Computed values

According to r²SCAN, hexagonal HfNb₂ in P-6m2, #187 has a basal-plane ρλ of 8.860 10⁻¹⁶ Ω m² and a ρ_0λ along c of 10.89 10⁻¹⁶ Ω m².
At the PBEsol level, hexagonal ordered TiZnIn₀.₅Ga₀.₅ in P-6m2, #187 shows a basal-plane ρλ of 58.65 10⁻¹⁶ Ω m², a ρ_0λ along c of 46.68 10⁻¹⁶ Ω m², a ν_H of 0.238, a longitudinal wave speed c_L in a polycrystal of 5.440 km s⁻¹, a transverse wave speed c_T in a polycrystalline solid of 3.190 km s⁻¹ and a Debye temperature from elastic wave velocities of 417.6 K.
According to PBEsol, tetragonal Pd₂CuIn in P4/mmm, #123 has a basal-plane ρλ of 21.84 10⁻¹⁶ Ω m² and a ρ_0λ along c of 12.48 10⁻¹⁶ Ω m².
At the r²SCAN level, tetragonal NiCu₂Al in P4/mmm, #123 shows a basal-plane ρλ of 7.502 10⁻¹⁶ Ω m² and a ρ_0λ along c of 8.292 10⁻¹⁶ Ω m².
According to PBEsol, tetragonal ordered PtNiGe₀.₅Si₀.₅ in P4mm, #99 has a basal-plane ρλ of 26.42 10⁻¹⁶ Ω m², a ρ_0λ along c of 35.78 10⁻¹⁶ Ω m², a ν_H of 0.374, a longitudinal wave speed c_L in a polycrystal of 4.826 km s⁻¹, a transverse wave speed c_T in a polycrystalline solid of 2.167 km s⁻¹ and a Debye temperature from elastic wave velocities of 309.7 K.
At the PBEsol level, AuO in P42/mmc shows a basal-plane ρλ of 18.63 10⁻¹⁶ Ω m² and a ρ_0λ along c of 16.11 10⁻¹⁶ Ω m².
At the r²SCAN level, tetragonal MgYSn₂ in P4/mmm, #123 shows a basal-plane ρλ of 10.16 10⁻¹⁶ Ω m² and a ρ_0λ along c of 13.99 10⁻¹⁶ Ω m².
At the r²SCAN level, trigonal Pt₂CuB in P-3m1, #164 (constrained to the Pt₂AgB lattice) shows a basal-plane ρλ of 16.82 10⁻¹⁶ Ω m² and a ρ_0λ along c of 12.23 10⁻¹⁶ Ω m².
According to r²SCAN, MoNiAl2 in Fm-3m (+1% biaxial strain in the (001) plane) has a basal-plane ρλ of 7.105 10⁻¹⁶ Ω m², a ρ_0λ along c of 7.124 10⁻¹⁶ Ω m² and an average in-plane stress (tensile positive) of 2.094 GPa.
At the r²SCAN level, Ba2Ag in P-3m1 shows a basal-plane ρλ of 26.70 10⁻¹⁶ Ω m² and a ρ_0λ along c of 20.66 10⁻¹⁶ Ω m².
At the BEEF-vdW level, rhombohedral IrCu in R-3m, #166 shows a basal-plane ρλ of 5.233 10⁻¹⁶ Ω m² and a ρ_0λ along c of 6.914 10⁻¹⁶ Ω m².
According to r²SCAN, rhombohedral BaAuZn₂ in R3m, #160 (constrained to the BaCuZn₂ lattice) has a basal-plane ρλ of 10.47 10⁻¹⁶ Ω m² and a ρ_0λ along c of 37.84 10⁻¹⁶ Ω m².
According to r2SCAN+rVV10, tetragonal TaNiGa in I4mm, #107 has a basal-plane ρλ of 10.62 10⁻¹⁶ Ω m² and a ρ_0λ along c of 10.83 10⁻¹⁶ Ω m².
At the PBEsol level, hexagonal LaRh₂Zn₃ in P6/mmm, #191 shows a basal-plane ρλ of 16.19 10⁻¹⁶ Ω m², a ρ_0λ along c of 9.084 10⁻¹⁶ Ω m², a ν_H of 0.350, a longitudinal wave speed c_L in a polycrystal of 4.501 km s⁻¹, a transverse wave speed c_T in a polycrystalline solid of 2.165 km s⁻¹ and a Debye temperature from elastic wave velocities of 281.7 K.
According to GAM, trigonal BaSi₂ (remark: doubtful) has a basal-plane ρλ of 11.07 10⁻¹⁶ Ω m² and a ρ_0λ along c of 28.67 10⁻¹⁶ Ω m².
At the r²SCAN level, tetragonal Ag₂AuCu in P4/mmm, #123 shows a basal-plane ρλ of 8.273 10⁻¹⁶ Ω m² and a ρ_0λ along c of 9.460 10⁻¹⁶ Ω m².
At the r²SCAN level, Ba2CuSi in R3m shows a basal-plane ρλ of 25.55 10⁻¹⁶ Ω m² and a ρ_0λ along c of 68.52 10⁻¹⁶ Ω m².
At the r²SCAN level, tetragonal MoSi in P4/nmm, #129 shows a basal-plane ρλ of 16.99 10⁻¹⁶ Ω m² and a ρ_0λ along c of 22.51 10⁻¹⁶ Ω m².
At the PBEsol level, tetragonal CaZnIn in I4/mmm, #139 shows a basal-plane ρλ of 15.17 10⁻¹⁶ Ω m², a ρ_0λ along c of 22.09 10⁻¹⁶ Ω m², a ν_H of 0.249, a longitudinal wave speed c_L in a polycrystal of 3.886 km s⁻¹, a transverse wave speed c_T in a polycrystalline solid of 2.247 km s⁻¹ and a Debye temperature from elastic wave velocities of 256.6 K.
According to PBEsol, trigonal ordered Ta₀.₅Nb₀.₅WC in P3m1, #156 has a basal-plane ρλ of 11.65 10⁻¹⁶ Ω m², a ρ_0λ along c of 9.931 10⁻¹⁶ Ω m², a ν_H of 0.260, a longitudinal wave speed c_L in a polycrystal of 6.000 km s⁻¹, a transverse wave speed c_T in a polycrystalline solid of 3.417 km s⁻¹ and a Debye temperature from elastic wave velocities of 481.4 K.
At the r²SCAN level, tetragonal Nb₂Mo in I4/mmm, #139 shows a basal-plane ρλ of 5.657 10⁻¹⁶ Ω m² and a ρ_0λ along c of 8.249 10⁻¹⁶ Ω m².
At the PBEsol level, SrCaPd2Si2 in P4mm shows a basal-plane ρλ of 10.17 10⁻¹⁶ Ω m², a ρ_0λ along c of 38.80 10⁻¹⁶ Ω m², a ν_H of 0.268, a longitudinal wave speed c_L in a polycrystal of 4.435 km s⁻¹, a transverse wave speed c_T in a polycrystalline solid of 2.496 km s⁻¹ and a Debye temperature from elastic wave velocities of 299.1 K.
According to r²SCAN, LaScS2 in P4/mmm (on the lattice of LaYS2) has a basal-plane ρλ of 11.17 10⁻¹⁶ Ω m² and a ρ_0λ along c of 10.68 10⁻¹⁶ Ω m².
At the r²SCAN level, hexagonal YZr₃ in P-6m2, #187 shows a basal-plane ρλ of 17.69 10⁻¹⁶ Ω m² and a ρ_0λ along c of 35.96 10⁻¹⁶ Ω m².
At the optB86b-vdW level, body-centered tetragonal In shows a basal-plane ρλ of 7.402 10⁻¹⁶ Ω m² and a ρ_0λ along c of 7.475 10⁻¹⁶ Ω m².
According to r²SCAN, MgPdZn2 in I4/mmm has a basal-plane ρλ of 10.80 10⁻¹⁶ Ω m² and a ρ_0λ along c of 17.51 10⁻¹⁶ Ω m².
At the AM05 level, rhombohedral BaCaPtAl in R3m, #160 shows a basal-plane ρλ of 14.48 10⁻¹⁶ Ω m² and a ρ_0λ along c of 26.96 10⁻¹⁶ Ω m².
According to r²SCAN, V2PdCu in P4/mmm (on the lattice of V2NiCu) has a basal-plane ρλ of 5.441 10⁻¹⁶ Ω m² and a ρ_0λ along c of 11.25 10⁻¹⁶ Ω m².
At the PBEsol level, tetragonal LuRuSn in P4/nmm, #129 shows a basal-plane ρλ of 14.76 10⁻¹⁶ Ω m², a ρ_0λ along c of 23.16 10⁻¹⁶ Ω m² and a ν_H of 0.348.
According to r²SCAN, rhombohedral LaNiCuZn in R3m, #160 has a basal-plane ρλ of 9.634 10⁻¹⁶ Ω m² and a ρ_0λ along c of 18.42 10⁻¹⁶ Ω m².
At the PBEsol level, tetragonal NbAu₂ in I4/mmm, #139 shows a basal-plane ρλ of 12.70 10⁻¹⁶ Ω m² and a ρ_0λ along c of 13.25 10⁻¹⁶ Ω m².
According to PBEsol, tetragonal AlZr₂Ti in P4/mmm, #123 (constrained to the MgZr₂Ti lattice) has a basal-plane ρλ of 10.51 10⁻¹⁶ Ω m² and a ρ_0λ along c of 18.43 10⁻¹⁶ Ω m².